{"formula": "interstitial O near the interface of amorphous ZrO2 on amorphous Al2O3", "case": "4.3 Å into the amorphous ZrO2 from interface 1, bonded to 1 O + 2 Zr at charge +2, bonded to 3 Zr at charge -2", "xc": "r2SCAN", "remark": "one site in one model; includes a wider rearrangement of the stack; the defect moves or rebonds away from this site; its depth differs with its charge; the same calculation in HSE06 missed its lab check", "U_eff = E(q+1) + E(q−1) − 2E(q) at q = +1 [eV]": -0.07}
{"formula": "an O vacancy near the interface of Al2O3 on In-terminated InP(001)", "case": "0.7 Å into the amorphous Al2O3 from interface 2, the lower cation-terminated (001) face of InP against Al2O3, at a site bonded to 2 Al + 1 In", "xc": "HISS", "remark": "one site in one model; a lower structure may be missing; the same calculation in HSE06 missed its lab check", "U_eff = E(q+1) + E(q−1) − 2E(q) at q = +1 [eV]": -0.54}
{"formula": "silicon vacancy close to the interface between a SiO₂ overlayer and 4H-SiC(11̄00)", "case": "distance to interface 1: 1.9 Å, within 4H-SiC, site coordination: 4 C", "xc": "TASK", "remark": "one site in one model; the same calculation in HSE06 missed its lab check", "U_eff = E(q+1) + E(q−1) − 2E(q) at q = -2 [eV]": 0.67, "U_eff = E(q+1) + E(q−1) − 2E(q) at q = -3 [eV]": 0.64}
{"formula": "a regular Ge-Ge bond near the interface of nitrided GeO2 on Ge(001)", "case": "0.1 Å into the amorphous GeO2 from interface 2, at a site bonded to 3 Ge + 1 O", "xc": "TASK", "remark": "one site in one model; not converged with the cell's size; the same calculation in HSE06 missed its lab check", "U_eff = E(q+1) + E(q−1) − 2E(q) at q = -1 [eV]": -1.38}
{"formula": "V_Si near the Si₃N₄/Si(001) interface", "case": "site with 4 bonded Si neighbours, 3.8 Å into Si from interface 1", "xc": "HSE06", "remark": "one site in one model; the defect moves or rebonds away from this site; includes a wider rearrangement of the stack; the carrier is trapped on other atoms nearby; its rebonding leaves an atom further out short of a bond; not converged with the cell's size; this method missed its lab check", "U_eff = E(q+1) + E(q−1) − 2E(q) at q = 0 [eV]": 0.66, "U_eff = E(q+1) + E(q−1) − 2E(q) at q = -1 [eV]": 0.26}
{"formula": "interstitial O₂ molecule in amorphous In-Ga-Zn oxide (In:Ga:Zn = 3:1:2)", "case": "mean over sites next to voids", "xc": "HISS", "remark": "a learned potential made the glass; not checked against measurements, and a related check on crystals missed", "effective correlation energy U_eff [eV]": 0.15}
{"formula": "an Al vacancy near the interface of Al2O3 on Al0.25Ga0.75N(0001)", "case": "6.0 Å into the Al0.25Ga0.75N from interface 1, the Ga face, (0001), of Al0.25Ga0.75N against Al2O3, at a site bonded to 4 N", "xc": "TASK", "remark": "one site in one model; the defect moves or rebonds away from this site; a broken-symmetry spin state; the same calculation in HSE06 missed its lab check", "U_eff = E(q+1) + E(q−1) − 2E(q) at q = +2 [eV]": -0.26, "U_eff = E(q+1) + E(q−1) − 2E(q) at q = +1 [eV]": -0.12}
{"formula": "interstitial In near the a-Al₂O₃/a-InGaZn₄O₇ interface", "case": "on the a-InGaZn₄O₇ side, 0.7 Å from interface 2, bonds to O: 5 at charge +3, 5 at charge +1", "xc": "HSE06", "remark": "one site in one model; includes a wider rearrangement of the stack; the defect moves or rebonds away from this site; not converged with the cell's size; this method missed its lab check", "U_eff = E(q+1) + E(q−1) − 2E(q) at q = +2 [eV]": -0.50}
{"formula": "missing N atom near the interface of a Si₃N₄ film on GaN(11̄00)", "case": "d = 1.6 Å from interface 2 into GaN, NN: 4 Ga", "xc": "HSE06", "remark": "one site in one model; this method missed its lab check", "U_eff = E(q+1) + E(q−1) − 2E(q) at q = +1 [eV]": 2.19, "U_eff = E(q+1) + E(q−1) − 2E(q) at q = 0 [eV]": 0.03, "U_eff = E(q+1) + E(q−1) − 2E(q) at q = -1 [eV]": 1.20}
{"formula": "interstitial hydrogen near the SiO₂/Si(110) heterointerface", "case": "on the a-SiO₂ side, 1.3 Å from interface 1, bonds to Si: 2 at charge +1, 1 at charge -1", "xc": "HISS", "remark": "one site in one model; its rebonding leaves an atom further out short of a bond; its depth differs with its charge; the same calculation in HSE06 missed its lab check", "U_eff = E(q+1) + E(q−1) − 2E(q) at q = 0 [eV]": -0.20}
{"formula": "O vacancy near the interfaces of HfO₂ over SiO₂ on Si(001)", "case": "3.6 Å inside the amorphous HfO₂ layer from interface 3 (second SiO₂/HfO₂ boundary), 3 Hf neighbours bonded", "xc": "HISS", "remark": "one site in one model; not converged with the cell's size; a lower structure may be missing; the same calculation in HSE06 missed its lab check", "U_eff = E(q+1) + E(q−1) − 2E(q) at q = +1 [eV]": -0.02}
{"formula": "gallium on the silicon site near the interface of SiO₂ on polar-face Al₀.₂₅Ga₀.₇₅N", "case": "2.0 Å into amorphous SiO₂ from interface 2 (N face, (0001̄), of Al₀.₂₅Ga₀.₇₅N), site bonded to 1 N + 3 O", "xc": "HISS", "remark": "one site in one model; not converged with the cell's size; a broken-symmetry spin state; the same calculation in HSE06 missed its lab check", "U_eff = E(q+1) + E(q−1) − 2E(q) at q = 0 [eV]": 1.45}
{"formula": "an As vacancy near the interface of Al2O3 on As-terminated In0.5Ga0.5As(001)", "case": "1.1 Å into the In0.5Ga0.5As from interface 1, the upper As-terminated (001) face of In0.5Ga0.5As against Al2O3, at a site bonded to 1 Al + 1 Ga + 1 In", "xc": "HSE06", "remark": "one site in one model; not converged with the cell's size; this method missed its lab check", "U_eff = E(q+1) + E(q−1) − 2E(q) at q = +2 [eV]": -0.75}
{"formula": "interstitial Cu near the interface of SiO2 on Si3N4", "case": "0.5 Å into the amorphous SiO2 from interface 2, bonded to 2 N + 2 O at charge +2, bonded to 1 N + 1 O + 2 Si at charge -1", "xc": "HSE06", "remark": "one site in one model; not converged with the cell's size; its depth differs with its charge; this method missed its lab check", "U_eff = E(q+1) + E(q−1) − 2E(q) at q = 0 [eV]": -0.51}
{"formula": "V_Ga near the interface of Si₃N₄ on polar Al₀.₂₅Ga₀.₇₅N surfaces", "case": "3.2 Å deep in Al₀.₂₅Ga₀.₇₅N, measured from interface 1 (metal-polar (0001) face of Al₀.₂₅Ga₀.₇₅N against Si₃N₄), 4 N neighbours", "xc": "TASK", "remark": "one site in one model; the same calculation in HSE06 missed its lab check", "U_eff = E(q+1) + E(q−1) − 2E(q) at q = -1 [eV]": 0.33, "U_eff = E(q+1) + E(q−1) − 2E(q) at q = -2 [eV]": 0.47}
{"formula": "V_Si near the pseudomorphic Ge/Si(001) interface", "case": "site with 4 bonded Si neighbours, 3.4 Å into Si from interface 1", "xc": "HISS", "remark": "one site in one model; a nearby site is lower; a lower state of another sort isn't counted; the defect moves or rebonds away from this site; the same calculation in HSE06 missed its lab check", "U_eff = E(q+1) + E(q−1) − 2E(q) at q = -1 [eV]": 0.26}
{"formula": "As-vacancy defect near the interface of pseudomorphically strained In₀.₅Al₀.₅As on In₀.₅Ga₀.₅As(001)", "case": "z = 6.6 Å into In₀.₅Ga₀.₅As, with z = 0 at interface 1, site surrounded by 2 Ga and 2 In nearest neighbours", "xc": "HSE06", "remark": "one site in one model; this method missed its lab check", "U_eff = E(q+1) + E(q−1) − 2E(q) at q = +2 [eV]": -0.58, "U_eff = E(q+1) + E(q−1) − 2E(q) at q = +1 [eV]": 1.35}
{"formula": "interstitial H defect in the near-interface region of an amorphous Al₂O₃/bixbyite In₂O₃(001) stack", "case": "2.6 Å into the bixbyite In2O3 from interface 2, bonded to 1 O at charge +1, bonded to 1 Al + 1 In at charge -1", "xc": "HSE06", "remark": "one site in one model; not converged with the cell's size; its depth differs with its charge; this method missed its lab check", "U_eff = E(q+1) + E(q−1) − 2E(q) at q = 0 [eV]": -3.97}
{"formula": "substitutional Ga on an Al site near the amorphous Al₂O₃/amorphous InGa₃Zn₂O₈ interface", "case": "within a-Al₂O₃, 0.3 Å beyond interface 2, first shell of 4 O", "xc": "HSE06", "remark": "one site in one model; involves a charge at which the stack's own anions bond to each other; this method missed its lab check", "U_eff = E(q+1) + E(q−1) − 2E(q) at q = +1 [eV]": -0.55}
{"formula": "an Al vacancy near the interface of pseudomorphic Al0.25Ga0.75N on GaN(0001)", "case": "3.5 Å into the Al0.25Ga0.75N from interface 2, the N face, (000-1), of GaN against Al0.25Ga0.75N, at a site bonded to 4 N", "xc": "TASK", "remark": "one site in one model; the same calculation in HSE06 missed its lab check", "U_eff = E(q+1) + E(q−1) − 2E(q) at q = -1 [eV]": 0.40, "U_eff = E(q+1) + E(q−1) − 2E(q) at q = -2 [eV]": 0.40}
{"formula": "interstitial O in amorphous In-Ga-Zn oxide (In:Ga:Zn = 1:3:2)", "case": "at a site where it rests at charge 0 as a peroxide ion, with O bonded to Ga at 1.92 Å, Zn at 2.12 Å, and O bonded to Ga at 1.89 Å, Zn at 2.00 Å", "xc": "DD-PBE0", "remark": "a learned potential made the glass; not checked against measurements, and a related check on crystals missed; a single hole may be bound too weakly; one site in one model; includes a lasting rearrangement of the glass", "effective correlation energy U_eff [eV]": -0.85}
{"formula": "Si vacancy close to the SiO₂/strained Si₀.₅Ge₀.₅(001) interface (in-plane lattice constant of Si)", "case": "0.9 Å into the Si0.5Ge0.5 from interface 1, at a site bonded to 1 Ge + 2 O + 1 Si", "xc": "HSE06", "remark": "one site in one model; the defect moves or rebonds away from this site; not converged with the cell's size; this method missed its lab check", "U_eff = E(q+1) + E(q−1) − 2E(q) at q = -1 [eV]": 1.18}
{"formula": "H_i near the SiO₂/Si₀.₇₅Ge₀.₂₅(001) interface, Si₀.₇₅Ge₀.₂₅ strained to Si", "case": "on the a-SiO₂ side, 0.6 Å from interface 1, bonds to Si: 1 at charge +1, 1 at charge -1", "xc": "HSE06", "remark": "one site in one model; includes a wider rearrangement of the stack; its rebonding leaves an atom further out short of a bond; this method missed its lab check", "U_eff = E(q+1) + E(q−1) − 2E(q) at q = 0 [eV]": 0.32}
{"formula": "interstitial O near the interface of amorphous HfO2 on monolayer MoS2", "case": "0.2 Å into the monolayer MoS2 from interface 2, bonded to 1 Hf + 1 S at charge 0, bonded to 1 H + 2 Hf at charge -2", "xc": "TASK", "remark": "one site in one model; the defect moves or rebonds away from this site; its depth differs with its charge; the same calculation in HSE06 missed its lab check", "U_eff = E(q+1) + E(q−1) − 2E(q) at q = -1 [eV]": -0.29}
{"formula": "gallium vacancy near the interface of HfO₂ with the (110) surface of GaAs", "case": "interface 2 (lower GaAs (110) vs HfO₂), 7.1 Å into GaAs, site with 4 As bonds", "xc": "TASK", "remark": "one site in one model; the defect moves or rebonds away from this site; the same calculation in HSE06 missed its lab check", "U_eff = E(q+1) + E(q−1) − 2E(q) at q = +2 [eV]": -0.75, "U_eff = E(q+1) + E(q−1) − 2E(q) at q = +1 [eV]": 1.31, "U_eff = E(q+1) + E(q−1) − 2E(q) at q = 0 [eV]": -1.05, "U_eff = E(q+1) + E(q−1) − 2E(q) at q = -1 [eV]": 0.64}
{"formula": "oxygen interstitial (O_i) in the vicinity of the monolayer MoS₂/a-Al₂O₃ interface", "case": "interface 1, depth 5.5 Å into a-Al₂O₃, CN(Al) = 2 and CN(O) = 1 for charge +1, CN(Al) = 3 for charge -2", "xc": "HISS", "remark": "one site in one model; its depth differs with its charge; the same calculation in HSE06 missed its lab check", "U_eff = E(q+1) + E(q−1) − 2E(q) at q = 0 [eV]": 1.11}
{"formula": "interstitial hydrogen near the Al₂O₃/Si(001) heterointerface", "case": "0.5 Å into the amorphous Al2O3 from interface 1, the upper (001) face of Si against Al2O3, bonded to 1 O at charge +1, bonded to 1 Al at charge -1", "xc": "HSE06", "remark": "one site in one model; its rebonding leaves an atom further out short of a bond; its depth differs with its charge; this method missed its lab check", "U_eff = E(q+1) + E(q−1) − 2E(q) at q = 0 [eV]": -0.20}
{"formula": "an O vacancy near the interface of SiO2 on Ge(001)", "case": "0.4 Å into the Ge from interface 2, at a site bonded to 2 Ge", "xc": "HSE06", "remark": "one site in one model; this method missed its lab check", "U_eff = E(q+1) + E(q−1) − 2E(q) at q = -1 [eV]": -1.37}
{"formula": "interstitial H near the interface of Si2N2O on Si(001)", "case": "1.3 Å into the Si from interface 2, bonded to 2 Si at charge +1, bonded to 1 Si at charge -1", "xc": "HSE06", "remark": "one site in one model; this method missed its lab check", "U_eff = E(q+1) + E(q−1) − 2E(q) at q = 0 [eV]": -0.30}
{"formula": "As-vacancy defect near the interface of pseudomorphically strained Al₀.₂₅Ga₀.₇₅As on GaAs(001)", "case": "z = 2.1 Å into Al₀.₂₅Ga₀.₇₅As, with z = 0 at interface 1, site surrounded by 1 Al and 3 Ga nearest neighbours", "xc": "HISS", "remark": "one site in one model; the same calculation in HSE06 missed its lab check", "U_eff = E(q+1) + E(q−1) − 2E(q) at q = +2 [eV]": -0.21, "U_eff = E(q+1) + E(q−1) − 2E(q) at q = +1 [eV]": 0.95}
{"formula": "N on O's site near the interface of amorphous Al2O3 on amorphous InGaZnO4", "case": "1.8 Å into the amorphous InGaZnO4 from interface 2, at a site bonded to 2 In + 2 Zn", "xc": "HISS", "remark": "one site in one model; the same calculation in HSE06 missed its lab check", "U_eff = E(q+1) + E(q−1) − 2E(q) at q = 0 [eV]": 0.34}
{"formula": "hydrogen interstitial (H_i) in the vicinity of the monolayer WS₂/a-HfO₂ interface", "case": "5.6 Å from interface 2 in a-HfO₂, bonded to 1 O for q = +1 and to 3 Hf for q = -1", "xc": "HISS", "remark": "one site in one model; the H stays a proton, with its electrons on the stack's own atoms; its depth differs with its charge; the same calculation in HSE06 missed its lab check", "U_eff = E(q+1) + E(q−1) − 2E(q) at q = 0 [eV]": -4.07}